Computed values

- zinc-blende GaAs (F-43m), N on As's site next to Si on Ga's site, in its lowest form at each charge: DFT-HSE06 (remark: a charge isn't stable at this strain) change in defect formation energy at +2% biaxial strain in the (001) plane, most favorable orientation, charge state -1, Fermi level at the VBM 53 meV
- bare α-Al2O3(0001), reaction SiCl4 → SiCl3* + Cl* (dissociative adsorption), slab area 1.37 nm² per cell: rev-vdW-DF2//r2SCAN+rVV10 (remark: r2SCAN+rVV10 missed its lab check on barriers) activation energy Ea measured from the adsorbed state 0.65 eV, E(TS) − E(separated reactants) 0.02 eV, reverse barrier 1.88 eV, overall kinetic barrier (largest E_later − E_earlier over all pairs of states) 0.65 eV
- Ni2Al3 intermetallic (P-3m1, trigonal), one N atom captured by the Al monovacancy, lowest-energy Al site, N coordinated by 4 Al, one Ni atom moved from its own sublattice to the Al sublattice: DFT-r2SCAN shortest nitrogen-aluminum distance 1.81 Å, off-center displacement of N from the vacancy at the nearest ideal Ni site 0.96 Å
- a-In–Ga–Zn–O with cation ratio In:Ga:Zn = 2:1:2, O atom (bonded to 2 In and 1 Ga; 3.55 Å from the defect) at interstitial H (charge +1; as a hydroxyl; nearest metals Ga at 2.5 Å, Ga at 2.5 Å, Zn at 2.6 Å, In at 2.7 Å and In at 2.7 Å): LAK on r2SCAN geometries (remark: such values missed their lab check; a learned potential made the glass; includes a lasting rearrangement of the glass) electric quadrupole coupling constant C_Q of the O-17 nucleus 4.61 MHz
- gas-phase addition of H2S to WOF4 to form W(OH)(SH)F4: PBE0-D3(BJ)//ωB97X-D3(BJ) (remark: not checked against measurements) ΔH‡ (298 K, singlet path, vs. separated reactants) 91.7 kJ/mol
- a-In–Ga–Zn–O with cation ratio In:Ga:Zn = 1:1:4, Zn atom (bonded to 4 O; 3.41 Å from the defect) at interstitial H (charge -1; as H on metal; nearest metals Zn at 1.6 Å, Zn at 1.8 Å, Zn at 2.7 Å, Zn at 3.0 Å and Ga at 3.1 Å): LAK on r2SCAN geometries (remark: such values missed their lab check; a learned potential made the glass; usually not the lowest form at this charge) nuclear quadrupole coupling constant C_Q of ⁶⁷Zn -22.3 MHz
- palladium silicide Pd2Si (P-62m, hexagonal), Pd-site Co, most stable of the symmetry-inequivalent sites: DFT-r2SCAN Bader charge on Co -0.23 e, magnetic moment on the Co atom 0 μ_B, trace of the relaxation volume tensor -4.9 Å^3, shortest cobalt-silicon distance 2.29 Å, shortest cobalt-palladium distance 2.78 Å
- amorphous TaC with one added La atom, starting positions at the largest voids, after relaxation, mean over sites: PBEsol on r2SCAN geometries (remark: the same calculation in r2SCAN missed its lab check; a learned potential made the glass; an estimate, as the glass settled further at some sites; some hops end in hardly any well; the glass settled further at some sites; other atoms move most in some hops; some hops don't start from their lowest state; single hops understate the barrier to diffusion) solution energy at the saddle point of the lowest-barrier hop, relative to bulk La 1.58 eV
- tungsten carbide WC (P-6m2, hexagonal), WC-type, uniaxial compression along [0001], other stress components relaxed: DFT-r2SCAN stiffness of the softest long-wavelength acoustic mode at 18% compressive strain 82.2 GPa
- Mo-doped MgZnO2 (Pmc2₁) with 3.12% of the Zn sites replaced by Mo (6.6×10²⁰ cm⁻³), ordered alloy, periodic array of neutral dopants, at the undoped r2SCAN lattice, site symmetry 1, no spin-orbit coupling: DFT-r2SCAN (remark: not checked against measurements; another form is close in energy, and other methods may prefer it) supercell magnetic moment per dopant atom 2.99 μ_B, on-site magnetic moment of molybdenum 2.33 μ_B, magnetization on the sites adjacent to Mo 0.22 μ_B
- hafnium zirconium oxide HfZrO4 (Pc, monoclinic), Hf-site Si neighboring Hf-site W, polar orthorhombic phase, Hf and Zr in alternate (001) planes, charge 0, spin 1, about C1 symmetry, nucleus: Zr with 7 O at 2.06 to 2.26 Å, 3.35 Å from the atom with the most spin: DFT-HSE06 Voronoi spin population of the atom 0.008 electrons, local s-channel spin population (PAW-sphere projection) 0.003 electrons, integrated d spin density inside the atomic PAW sphere 0.006 electrons
- Ta (Im-3m, cubic), (123)[-1-11] shear loading, all other σij = 0: RPBE (remark: past the first instability in r2SCAN) true shear stress at a shear strain of 17.5% 5.95 GPa, true shear stress at a shear strain of 20% 6.10 GPa, true shear stress at a shear strain of 21% 6.09 GPa, true shear stress at a shear strain of 22.8% 5.92 GPa, true shear stress at a shear strain of 24.5% 5.49 GPa
- clean adatom-covered Ge(111)-(2×2) surface, reaction AlCl3(g) → AlCl2* + Cl* (dissociative adsorption; AlCl2 goes to the Ge rest atom and Cl to the Ge adatom) at an adatom and the nearest rest atom (bare Ge and bare Ge), periodic surface cell, 1.66 nm²: r2SCAN+rVV10 (remark: the saddle may be that of another motion) zero-point energy correction to the activation energy from the adsorbed state 0.00 eV, change in the transition-state energy on including ZPE, versus separated reactants 0.02 eV
- aqueous etch step in which water breaks the Si-H bond of Si(SiH3)2(OH)-H (cluster model for silicon) with the aid of H3PO4, plus 3 explicit H2O, etchant conc. 1 M, proceeding associatively: ωB97M-V/SMD//B3LYP-D4 (remark: this method missed its lab check) free energy of the pre-reaction complex with respect to the isolated reactants at 25 °C 17.0 kJ/mol, Gibbs free energy of the first transition state (Si-O bond formation and 2 H transfers) relative to the separated reactants at 25 °C 99.9 kJ/mol, ΔG(INT1, adduct) at 25 °C relative to separated reactants 90.8 kJ/mol, Gibbs free energy change from the separated reactants to the second intermediate, an adduct, at 25 °C 104.1 kJ/mol, Gibbs free energy of TS3 relative to the free reactants at 25 °C (Si–H breaks and H transfer) 107.5 kJ/mol, relative free energy of the product complex (PC) at 25 °C, with the sum of the isolated reactants set to zero -51.8 kJ/mol
- MoSi2(110) surface step CH4(a) → CH3(a) + H(a) (tetragonal phase, Mo/Si-terminated): rev-vdW-DF2 r(C···H) of the scissile bond in the transition structure 1.67 Å, magnitude of the TS imaginary frequency with the slab atoms held fixed 771 cm^-1, net Bader charge of the adsorbate at the transition state -0.48 e, ΔE_ZPE‡ for the forward reaction -0.12 eV
- 4H-SiC (P63mc, hexagonal), Si-site Ru, 4H polytype, charge +1, spin 1/2, on the hexagonal site of Si, about C1 symmetry, nucleus: Si with 4 C at 1.88 to 1.91 Å, 3.11 Å from the atom with the most spin: r2SCAN on HSE06 geometries (remark: sensitive to the k-mesh) Voronoi spin population of the atom 0.019 electrons
- Ta(CH2)* → Ta* + CH2* (ε-TaN(10-11), N-terminated): harmonic transition-state theory on optB88-vdW//rev-vdW-DF2 (remark: the same calculation in rev-vdW-DF2 missed its lab check on barriers) log10 of the rate constant of the forward reaction in s⁻¹ at 200 °C 4.7, log10 of the rate constant of the forward reaction in s⁻¹ at 300 °C 6.1, log10 of the rate constant of the forward reaction in s⁻¹ at 400 °C 7.1, log₁₀(k_−1/s⁻¹), reverse step, per site with θ = 1 for each reacting adsorbate, T = 300 °C 9.5
- a-In–Ga–Zn–O with cation ratio In:Ga:Zn = 3:1:1, Ga atom (bonded to 5 O at 1.89 to 2.17 Å), melt-quench model no. 6, without defects: LAK on r2SCAN geometries (remark: such values missed their lab check; a learned potential made the glass) ⁷¹Ga quadrupolar coupling constant C_Q 15.8 MHz
- half-monolayer (2×1) phase of O in triply coordinated sites on Mo(110), C atom (bonded to 3 F and C; one of 2 alike) of intact adsorbed hexafluoroacetylacetone (enol), 0.89 nm⁻² coverage: RPBE ΔSCF on r2SCAN+rVV10 geometries (remark: not checked against measurements; at best metastable, as a reacted form is lower) core-level C 1s binding-energy shift (relative to C bonded to 3 F and C in gaseous Hhfac, a mean over 2 such atoms, after adding the adsorbate-free surface's work function) -2.17 eV
- aqueous [CrO3(H3PO4)], tetrahedral, singlet, ligand bound by 1 phosphoryl O, protonated at phosphoryl O ×3; ligand, in any protonation state: phosphate: B3LYP-D4/C-PCM with no outer waters largest harmonic wavenumber 3707 cm^-1
- diffusion of the pair of substitutional Cl and a vacancy on Al sites in bulk CsCl-type RhAl: DFT-r2SCAN (remark: not checked against measurements) energy barrier for migration 2.28 eV
- surface reaction CH3NC(CH3)O(ads) + O(ads) → CH3C(O)NCH2(ads) + OH(ads) on Co(0001): rev-vdW-DF2 (remark: not checked against measurements) energy change of the surface reaction, each species adsorbed on its own 0.32 eV
- IM2 (aqueous Sc–N cleavage by HF2⁻, ScF2(H2O)-NHSc(OH)2(H2O) cluster model of ScN), 3 further explicit waters, etchant at 1 mol/L, a path on which the metal first binds the new group; at this point: with the bond whole and a new group other than water on the metal: B3LYP-D4/C-PCM interatomic distance r(Sc-N) for the bond to the departing group 2.207 Å
- Si(001)-(2×1) surface terminated with hydrogen except at the reaction site, band of the wag of BH2 bonded to two Si (one mode per cell) at the reacting site after the step BH3(g) → BH2* + H* (at neighbouring atoms of two dimers in one row (bare Si and bare Si)), supercell cross-section 2.4 nm²: r2SCAN+rVV10 (remark: the product may have lower forms) ω_harm 831 cm^-1, harmonic frequency with H replaced by D 628 cm^-1